Computed values

With ωB97M-V//r2SCAN+rVV10, we obtain for the reaction N-H* + Y(MeCp)3 → N-Y(MeCp)2* + MeCpH (Y(MeCp)3 = tris(methylcyclopentadienyl)yttrium) on amorphous Si3N4 with 4.3 NH2 and 4.3 NH per nm² (1.16 nm² cell) (remark: r2SCAN+rVV10 missed its lab check on barriers; its edge-sharing tetrahedra may be unusually reactive; one patch of a glass that a learned potential made; the reference surface relaxed to a lower form; the slab has a lower form) an activation energy from the adsorbed state of 1.45 eV and a ΔETS (vs. separated reactants) of -0.18 eV. Calculations on bis(cyclopentadienyl)dimethylhafnium adsorbed on a full inhibitor layer of pyridine (bound by pyridine → C5H4N* + ½ H2; 4.7 per nm²), less one molecule per cell, on bare Cu(111) slab (slab cell with a surface area of 1.48 nm²) with r2SCAN+rVV10 yield a smallest separation between an Hf atom of the molecule and an H atom of an inhibitor of 3.34 Å, a vertical position of the precursor's Hf atom relative to the topmost non-hydrogen atom of the unperturbed layer, positive above of 2.6 Å and a q_Bader of the adsorbed molecule of -0.02 e. Calculations on the reaction WCl4* + H2 → WHCl3* + HCl on TiN(111), with a full layer of O in the places of the next N, and H on one O in three, carrying the product of O-H* + WCl5 → O-WCl4* + HCl (0.93 nm² cell, gas at 10 Pa) with transition-state theory on r2SCAN+rVV10 (remark: not checked against measurements; the precursor's own reaction is doubtful) yield an Arrhenius activation energy for product desorption into the gas phase at 250 °C of 0.28 eV, a log10 of the frequency factor for desorption of the gaseous product in s⁻¹ at 250 °C of 15.2 and a lg(k_des/s⁻¹) for gaseous product desorption, T = 250 °C of 12.5. Calculations on the reaction MoF6 → MoF5* + F* at a full inhibitor layer of (dimethylamino)trimethylsilane (bound by SiMe3(NMe2) + H* → SiC3H9* + C2H7N; 2.7 per nm²) on OH-terminated amorphous Al₂O₃ (7.2 OH nm⁻²) (surface cell area 1.11 nm², p = 10 Pa) with transition-state theory on rev-vdW-DF2//r2SCAN+rVV10 (remark: not checked against measurements; one patch of a glass that a learned potential made; the slab has a lower form; with estimated vibrations) yield a base-10 logarithm of the per-site net rate in s⁻¹ at 250 °C, assuming no competing reactions of -21.8 and a base-10 logarithm of the per-site net rate in s⁻¹ at 400 °C, assuming no competing reactions of -17.3. With transition-state theory on rev-vdW-DF2//r2SCAN+rVV10, we obtain for the reaction O-H* + Hf(NMe2)4 → O-Hf(NMe2)3* + HNMe2 (Hf(NMe2)4 = tetrakis(dimethylamido)hafnium) at a full inhibitor layer of 1-hexyne (bound by BuCCH + OH* → C6H9* + H2O; 5.0 per nm²), less one molecule per cell, on OH-terminated amorphous HfO₂ (6.7 OH nm⁻²) (surface cell area 1.19 nm², p = 10 Pa) (remark: not checked against measurements; a surface atom is drawn up, over an unknown barrier; an unconfirmed saddle; one patch of a glass that a learned potential made; with estimated vibrations) an Ea(from adsorbed state, 250 °C) in the Arrhenius rate law of 1.73 eV, a log10 of the forward rate constant from the adsorbed state (s⁻¹) at 250 °C of -6.8, a common logarithm of the rate coefficient for the reverse process (per second) at 250 °C of 7.8 and a lg of the reactive collision probability at the surface at 250 °C of -20.3. Calculations on the reaction [C6H5N]H* + Al(iBu)3 → [C6H5N]Al(iBu)2* + isobutane (Al(iBu)3 = triisobutylaluminium) at a full inhibitor layer of aniline (bound by aniline → C6H6N* + ½ H2; 2.7 per nm²) on bare W(110) slab (surface cell area 1.48 nm², p = 10 Pa) with transition-state theory on optB88-vdW//r2SCAN+rVV10 (remark: not checked against measurements; with estimated vibrations) yield a base-10 logarithm of the per-site net rate in s⁻¹ at 150 °C, assuming no competing reactions of -0.7, a base-10 logarithm of the per-site net rate in s⁻¹ at 250 °C, assuming no competing reactions of 1.1 and a base-10 logarithm of the per-site net rate in s⁻¹ at 350 °C, assuming no competing reactions of 0.4. Calculations on the reaction O-[C3H9Si]* + SiH(NMe2)3 → O-SiH(NMe2)2* + [C3H9Si]NMe2 (SiH(NMe2)3 = tris(dimethylamino)silane) at a full inhibitor layer of (dimethylamino)trimethylsilane (bound by SiMe3(NMe2) + H* → SiC3H9* + C2H7N; 0.7 per nm²) on SiOCH model surface of methylated a-SiO₂ (2.8 Si-CH₃/nm², 1.4 OH/nm²) (surface cell area 1.45 nm², p = 10 Pa) with transition-state theory on ωB97M-V//r2SCAN+rVV10 (remark: not checked against measurements; from a constrained structure, not a true saddle; one patch of a glass that a learned potential made; the slab may have a lower form; with estimated vibrations) yield a base-10 logarithm of the per-site net rate in s⁻¹ at 150 °C, assuming no competing reactions of -15.5, a base-10 logarithm of the per-site net rate in s⁻¹ at 250 °C, assuming no competing reactions of -13.2 and a base-10 logarithm of the per-site net rate in s⁻¹ at 350 °C, assuming no competing reactions of -11.6. Calculations on the reaction [C2H2O2]H* + RuO4 → [C2H2O2]ORuO2(OH)* at a full inhibitor layer of acetic acid (bound by AcOH → C2H3O2* + ½ H2; 7.6 per nm²) on bare Ru(0001) slab (surface cell area 1.57 nm², p = 10 Pa) with transition-state theory on rev-vdW-DF2//r2SCAN+rVV10 (remark: not checked against measurements; each molecule is taken to wait as the bound ion; from a constrained structure, not a true saddle; with estimated vibrations) yield a common logarithm of the rate coefficient for the reverse process (per second) at 250 °C of 1.8. With r2SCAN+rVV10, we obtain for the reaction MoO2Cl2 → MoOCl2* + O* at a full inhibitor layer of pyridine (bound by pyridine → C5H4N* + ½ H2; 4.6 per nm²) on bare Mo(110) (1.54 nm² cell) (remark: not checked against measurements; other bonds change too; the inhibitors move aside, over an unknown barrier; the top may be a constrained point on the way into the layer; the top may be too high) a ΔETS (vs. separated reactants) of -0.90 eV and a transition-state energy difference between the inhibited and uninhibited surfaces (inhibited − uninhibited, each at its best site) of 4.26 eV. With transition-state theory on optB88-vdW//r2SCAN+rVV10, we obtain for H2O adsorbed on a full inhibitor layer of butylphosphonic acid (bound by BuPO3H2 + OH* → PC4H10O3* + H2O; 3.4 per nm²) on OH-terminated a-MoO₃ (4.1 OH/nm²) as a model for molybdenum native oxide (slab cell with a surface area of 1.46 nm²) (remark: r2SCAN+rVV10 missed its lab check on layers' densities and losses; one patch of a glass that a learned potential made) an Arrhenius E_des for intact molecular desorption at 250 °C of 0.37 eV, a 150 °C rate constant for desorption as the intact molecule, as log10(k/s⁻¹) of 11.1, a 250 °C rate constant for desorption as the intact molecule, as log10(k/s⁻¹) of 11.9, a 350 °C rate constant for desorption as the intact molecule, as log10(k/s⁻¹) of 12.5 and a 450 °C rate constant for desorption as the intact molecule, as log10(k/s⁻¹) of 12.8.